Calculated properties

Ru5Ni3 (space group P-6m2), (11-20) surface, slab thickness = 5.3 Å by r2SCAN+rVV10 (remark: doubtful: it includes the strain energy of another functional's geometry) => surface energy 3.44 J/m2
Mg2Cd4S5Te (space group Cm) by PBEsol => harmonic average of the effective mass of holes over crystal directions 0.441 m₀
BaAl2Ti2O8 (space group P-3), (10-11) surface, slab thickness = 4.1 Å by rigid-ion Morse (force field) => surface energy 1.04 J/m2
BaGe2P2 (space group P42mc) by HSE06 => theoretical max. energy gap near EF 1.244 eV, theoretical energy separation between the highest filled and lowest empty states 1.244 eV
Ti6ZnAs2 (space group P-62m), (10-10) surface, slab thickness = 11.9 Å by r2SCAN => mean NN distance 2.575 angstrom, slab thickness between the outermost nuclei 10.27 angstrom, shortest interatomic contact 2.490 angstrom
Pt5Ag (space group P4/mmm) by PBEsol => density of states within about 0.2 eV of the Fermi energy 1.422 states/eV per atom
VSbO5 (space group C2/c), Sn substituting for Sb, 1 in 4 by LDA => total spin magnetic moment of the cell 1 Bohr magnetons, maximum site-projected spin moment 0.304 Bohr magnetons
Ge2O3, sheet by LAK => ionization potential (IP) 6.26 eV
Ga3AlSb4 (space group I222) by PBEsol => density of states within about 0.4 eV of the Fermi energy 0.386 states/eV per atom
SrCa2Au3 (space group P4/mmm) by WC => density of states within about 0.2 eV of the Fermi energy 0.641 states/eV per atom
Zr2PdAl2 (space group P4/mbm) by r2SCAN => formation energy -0.68 eV per atom
Cu3SbSe4 (space group I-42m), Sn substituting for Cu (site 2 of 2), 1 in 12 by PBEsol => density of states within about 0.4 eV of the Fermi energy 0.409 states/eV per atom